- polar orthorhombic (Pca21) HfO2 with Sn on 6.25% of the cation sites, (111) film at +2% biaxial strain, one quasi-random Hf30Sn2O64 cell: r2SCAN+rVV10 effective coordination of Sn atoms 6.1, mean bond length around Sn 2.098 Å, effective coordination of Hf atoms 6.6, mean bond length around Hf 2.138 Å, effective coordination of O atoms 3.3, mean bond length around O 2.136 Å
- a free-standing (100) film of 4 cation layers cut from polar orthorhombic (Pca21) Hf0.5Zr0.5O2, polar axis c, Hf and Zr in alternate planes, with 2 H2O taken up on each face per 26 Å² cell: r2SCAN on r2SCAN+rVV10 geometries (remark: the same calculation in r2SCAN+rVV10 missed its lab check) surface energy per unit area (mean of both faces, relative to the crystal and free H2O at 0 K) -0.1 J/m², ΔE_ads per H2O vs. the bare slab (exothermic if negative) -1.314 eV
- Si(001)–SiO2 interface model 3, O atom (bonded to 2 Si at 1.62 to 1.64 Å with an angle of 132°; 3.4 Å from the defect's centre; 1.6 Å into the Si from the interface) at a Si dangling bond (backed by three Si, a model of the Pb1 centre) (charge 0; spin moment 1 μB; 1.1 Å into the Si from the interface) in a stack: r2SCAN ΔSCF on HSE06 geometries (remark: atoms' shifts narrowly missed their lab check; one small model of the interface; the mean of any spin-split line) XPS binding-energy shift of O 1s from the same atom's defect-free value -0.05 eV
- Si30C10O55H30 supercell representing OSG (SiCOH) with 1 terminal methyl per 3 Si, one CO2 molecule, diffusion bottleneck in a single cell, Si11O11 ring, centred 2.1 Å from the closest atom of the pristine glass, closest contact O···H at 2.34 Å: transition-state theory on r2SCAN+rVV10 (remark: not checked against measurements; the glass is a bond-switching model; may hold only below about 10^5 Pa; uncertain by an order of magnitude or more; a real film may be far more permeable) cell-specific log10 permeability (mol/(m s Pa), dilute gas, T = 25 °C) -21.3
- neutral Ag atom interacting with a neutral I atom in vacuum, different orbitals for different spins, lowest state found: scalar-relativistic r2SCAN (remark: spin-contaminated, so the true ground state's may differ) number of excess majority-spin electrons at a distance of 0.7 Å 0.00, number of excess majority-spin electrons at a distance of 0.9 Å 0.00
- amorphous InGaZnO4 with 6.9 OH per nm², reaction O-Si(SiCl3)Cl2* + H2O → O-Si(SiCl3)Cl(OH)* + HCl (co-reactant's ligand exchange; following O-H* + Si2Cl6 → O-Si(SiCl3)Cl2* + HCl; the grafted Si is bonded to one O of the surface; SiCl3 = trichlorosilyl), 1.16 nm² cell: r2SCAN+rVV10 (remark: one patch of a glass that a learned potential made) Si-O bond length of the newly formed bond in the product 1.65 Å
- a-HfO2 (6.7 OH/nm²), reaction O-H* + Hf(NMe2)4 → O-Hf(NMe2)3* + HNMe2 (Hf(NMe2)4 = tetrakis(dimethylamido)hafnium) at a full inhibitor layer of hexafluoroacetylacetone (enol) (bound by Hhfac + OH* → C5HO2F6* + H2O; 2.5 per nm²), cell footprint 1.19 nm²: optB88-vdW//r2SCAN+rVV10 (remark: not checked against measurements; a surface atom is drawn up, over an unknown barrier; an unconfirmed saddle; one patch of a glass that a learned potential made) ΔE_TS (vs. separated reactants) 1.26 eV, activation barrier relative to the adsorbed state 2.17 eV, shift of the transition-state energy by the inhibitor, inhibited less uninhibited surface, each at its best site 3.27 eV
- gaseous IrCl3(OH)⁻, triplet, anion of: trichloro(hydroxo)iridium: ωB97X-D3(BJ) shortest centre–ligand Ir–Cl bond distance 2.270 Å, maximum centre-to-ligand Ir–Cl distance 2.300 Å, iridium–oxygen distance 1.923 Å, smallest Cl–Ir–Cl bond angle 91 deg, widest Cl–Ir–Cl angle 177 deg, smallest chlorine–iridium–oxygen angle 88 deg
- gas-phase dissociative ionization e⁻ + Si2H5(NiPr2) → SiH3SiH2NCH(CH3)2 + iPr⁺ + 2 e⁻, parent molecule: (diisopropylamino)disilane: CCSD(T)//ωB97X-D3(BJ) (remark: not checked against measurements) thermodynamic threshold energy at 0 K 10.91 eV
- loss of Br⁻ from WOBr3 on gas-phase electron attachment to leave neutral WOBr2: PBE0-D3(BJ)//ωB97X-D3(BJ) (remark: not checked against measurements; a ground state's spin is unsure) thermodynamic threshold energy at 0 K -0.05 eV
- loss of the cyclic CH2CHCHCHCHCH ligand from adsorbed Ir(cyclo-CH2CHCHCHCHCH) to the Ir(211) surface, leaving Ir*: r2SCAN+rVV10//rev-vdW-DF2 (remark: this method puts whole depositions too far uphill) surface reaction energy ΔE, each adsorbate in its own cell -0.05 eV
- the gas-phase reaction Ru(dmpd)2 + Si(NH2)4 → Ru(NHSi(NH2)3)(dmpd) + Hdmpd, second reactant: a molecular model of an amino group; surface modeled: silicon nitride; Hdmpd: 2,4-dimethyl-1,3-pentadiene, dmpd: 2,4-dimethylpentadienyl: PBE0-D3(BJ)//ωB97X-D3(BJ) (remark: not checked against measurements; the new group bends back onto the metal, which a surface may not allow) reaction enthalpy ΔH_r (298 K) 90.2 kJ/mol
- titanium (P6_3/mmc, #194), Mn_Ti defect: DFT-r2SCAN (remark: not checked against measurements) E_sol(Mn) vs. bulk Mn 0.03 eV
- (10-14) surface of MgCl2, ligand transfer Cl* + HCOOH → HCOO* + HCl, which hands HCOO to a top Mg atom (originally bonded to 5 Cl), simulation cell with a 1.56 nm² cross-section parallel to the surface: rev-vdW-DF2//r2SCAN+rVV10 (remark: r2SCAN+rVV10 missed its lab check on barriers; a lower path may exist) E_a from the adsorbed state 0.72 eV, apparent activation barrier relative to the separated reactants -0.24 eV, E_TS − E_products(ads) 0.03 eV, largest cumulative energy rise from any state to a later one on the reaction and desorption pathway 0.99 eV
- zinc-blende SiGe (F-43m), interstitial C, an ordered alloy, charge +1, spin 1/2, about C2v symmetry, nucleus: Ge with 1 C at 1.88 Å and 2 Si at 2.33 Å, 1.88 Å from the atom with the most spin: DFT-HSE06 (remark: sensitive to the k-mesh; rough, as it's sensitive to the k-mesh; the isotropic part lacks core polarization) smallest-magnitude principal value of the ⁷³Ge hyperfine tensor 13.6 MHz, ⁷³Ge A-tensor principal component (second largest in magnitude) 13.9 MHz, ⁷³Ge principal hyperfine coupling constant (largest in magnitude) 14.9 MHz
- tetragonal P42/nmc ZrO2 with Ti substituting 6.25% of the cations, film constrained in plane to the (001) net of the polar phase, biaxially strained by -1%, own lowest-energy orientation, alloy modeled by one Zr30Ti2O64 SQS: HSE06 on r2SCAN+rVV10 geometries (remark: not checked against measurements) calculated E_gap (counting any defect levels) 5.1 eV
- N dangling bond (backed by two Si) with S in place of the N near the interface of Si4O5N2 on Si(001), distance from interface 2 into the amorphous Si4O5N2: 4.5 Å: DFT-HSE06 (remark: one site in one model) net spin moment of the cell at charge 0 0.00 μB, nearest-neighbor distance of the S atom, to Si, charge state 0 2.119 Å, IAO charge of the S atom, charge state 0 -0.44 e
- gas-phase reaction SiH2Me2 + H2O → SiHMe2(OH) + H2: CCSD(T)//PBE0-D3(BJ) ΔrH(298 K) -87.2 kJ/mol
- In-Zn-O in the amorphous phase (In:Zn at. ratio 1:1), In atom (bonded to 5 O; to 6 O without the defect; 2.61 Å from the defect) at an O vacancy (charge +2; the missing O was bonded to 3 In; nearest metals In at 1.9 Å, In at 2.1 Å, In at 2.6 Å, Zn at 2.9 Å and Zn at 3.3 Å): LAK on r2SCAN geometries (remark: such values missed their lab check, which had only other elements; a learned potential made the glass) indium-115 quadrupolar coupling C_Q -167 MHz
- hydroxylated (111)-oriented slab of bixbyite In2O3 with 3.4 bridged OH groups per nm², surface O atom (bonded to H and 3 In; donating an H bond to S; 0.9 Å below the adsorbate-free surface's top heavy atom) beside reacted EtSH (split into C2H5S (on In) and H (on O)), surface concentration Γ = 0.56 nm⁻²: r2SCAN+rVV10 (remark: other products may be lower) length of the O–H bond 0.98 Å, minimum O–In bond length 2.19 Å, longest O–In bond length 2.39 Å, H···acceptor distance of the hydrogen bond donated to S 2.36 Å
- a-SiO2 with 4.1 Si-CH3 groups/nm², etch step (*O)3Si(CH3) + HCl(g) → (*O)3SiCl + CH4(g) (HCl replacing CH3), reacting Si initially has nearest neighbors O at 1.61, 1.64 and 1.66 Å and C at 1.84 Å and loses its bond to the one at 1.84 Å, 1.45 nm² cell: r2SCAN+rVV10 (remark: not checked against measurements; may include the release of crowding strain; one patch of a glass that a learned potential made; one site of one small amorphous model) energy of the separated products relative to the separated reactants -1.02 eV, final-state energy relative to the separated reactants (products still adsorbed) -1.22 eV, E_des of the gaseous product 0.20 eV
- Ir(SiH3) + CO dissociation channel of the isolated Ir(SiH3)(CO) molecule: B2GP-PLYP-D3(BJ)//ωB97X-D3(BJ) (remark: not checked against measurements; includes a large, rough spin-orbit shift) bond dissociation energy at 0 K 2.81 eV
- sinoite (disilicon dinitride oxide), Cu_Si defect: DD-RSH-CAM nearest-neighbor Cu-O distance (charge state -2) 1.84 Å, Cu off-site displacement, q = -2 0.19 Å, nearest-neighbor Cu-N distance (charge state -3) 1.97 Å, Cu off-site displacement, q = -3 0.06 Å
- vapor-phase oxidative addition (OA) step RhH(CO)3 + H2O → RhH2(OH)(CO)3: transition-state theory with Eckart tunneling on r2SCAN-D4//ωB97X-D3(BJ) (remark: the same calculation in ωB97M-V missed its lab check on rates; may be far slower at low pressure) log10(k_∞/cm³ molecule⁻¹ s⁻¹) at 100 °C -31.9, log10(k_∞/cm³ molecule⁻¹ s⁻¹) at 200 °C -28.0, log10(k_∞/cm³ molecule⁻¹ s⁻¹) at 300 °C -25.4, log10(k_∞/cm³ molecule⁻¹ s⁻¹) at 400 °C -23.5
- amorphous SiOCN with 11% H (modelled as Si40O40N18C10H14), one triplet O2 molecule, at one cell's bottleneck, in a ring of 11 Si, 1 C, 3 N and 7 O atoms, centred 2.2 Å from the nearest atom of the undisturbed glass, closest contact O to H 2.36 Å: rev-vdW-DF2 on r2SCAN+rVV10 geometries (remark: not checked against measurements; the glass is a bond-switching model; the search can miss sites where the gas takes an electron or reacts) activation energy of permeability (peak of the lowest-barrier path across the glass, gas-phase reference) 0.14 eV, migration energy E_m (deepest site to the peak of the lowest-barrier path across the glass) 0.41 eV
- dissociation of adsorbed CpH into adsorbed Cp and H on Al/Co-terminated CoAl(110): rev-vdW-DF2 (remark: not checked against measurements) surface reaction energy ΔE, each adsorbate in its own cell -0.09 eV
- In-Ga-O in the amorphous phase (In:Ga at. ratio 3:1), O atom (of a hydroxyl; neighbours In at 2.13 Å (which has 6 O), Ga at 2.20 Å (5 O), In at 2.25 Å (5 O); H at 0.972 Å; 0.97 Å from the defect) at interstitial H (charge +1; as a hydroxyl; nearest metals In at 2.8 Å, Ga at 2.9 Å, In at 2.9 Å, In at 3.1 Å and In at 3.1 Å): LAK ΔSCF on r2SCAN geometries (remark: a learned potential made the glass; includes a lasting rearrangement of the glass; without the cell's charged background, about 0.2 eV higher per unit of positive charge) XPS chemical shift ΔE_b of the O 1s level relative to its mean in the defect-free film 1.67 eV
- corundum (aluminum oxide), C_Al–Cl_O complex, charge +2, C1 symmetry, local vibrational mode: the 2nd highest of 3: HSE06 at r2SCAN's lattice (remark: its lab check passed, but had no case like this) ν_harm 1476 cm⁻¹
- the reactant complex of the gas-phase reaction Ru(cyclo[CHCHCHCHN])(EtCp) + Si(OH)(NH2)3 → Ru(cyclo[CHCHCHCHN])(OSi(NH2)3) + EtCpH, singlet; second reactant: a molecular model of a silanol on nitride; surface modeled: silicon nitride; EtCpH: 1-ethylcyclopentadiene: PBE0-D3(BJ)//ωB97X-D3(BJ) (remark: not checked against measurements) H_rel (298 K, separated reactants as zero) -41.1 kJ/mol
- otherwise H-covered Si(001)-2×1, band of the Ge-H stretch of GeH2 bonded to two Si (the higher in wavenumber of 2 such; one mode per cell) at the reacting site before the step Cl* + H* → HCl(g) (with one atom from each of two neighbouring top atoms that aren't dimerised (SiH-Cl and GeH-H); each site atom also has an outer H), 2.4 nm² cell: DFT-PBEsol bond length averaged over the stretching bonds 1.537 Å
- an adlayer of NH on Rh(111), 1.01 nm² cell: RPBE//rev-vdW-DF2 (remark: the surface itself rearranges) adsorbate formation energy averaged over the layer, 11.9 nm⁻², with chemical potentials set by NH3(g) and H2(g) 1.04 eV, adsorbate formation energy averaged over the layer, 12.9 nm⁻², with chemical potentials set by NH3(g) and H2(g) 1.14 eV
- Au single atom + V_S(top) in free-standing 1T-HfS2 monolayer: rev-vdW-DF2 on r2SCAN+rVV10 geometries (remark: not checked against measurements) penetration barrier from above, relative to the landing site 3.63 eV, energy barrier for penetration through the sheet from below, measured from the landing site 0.94 eV